Calculated properties

| crystal | space group | system | expt. | functional | result |
|---|---|---|---|---|---|
| In2AlGaO6 | Cm | +1.6% biaxial strain in the (001) plane | - | PBE+D3 | calculated lowest direct bandgap 1.849 eV |
| cubic BiK<sub>3</sub> | - | - | BiK3 (P63/mmc): formation enthalpy -226.5 kJ/mol | DFT-PBE | formation energy from the elements -0.36 eV per atom |